Calculated properties

## Cu occupying Si sites at the coincidence-lattice interface of B20-structured CoSi(001) against Ti-terminated TiN(111), solute replacing Si, d = 1.1 Å from the interface plane, solute density 1/1.15 nm⁻², coincidence cell 6:15, twist 0°, ε(TiN) = 1.5%, -2.4%
r²SCAN results
remark: not checked against measurements; an idealized interface, with no sites tried inside the TiN; r2SCAN probably overstates its magnetism; the host has moments that may be an artifact; the interface was relaxed in a higher electronic state
E_seg vs. substitutional solute in bulk CoSi (E_seg < 0: segregation favored): -0.37 eV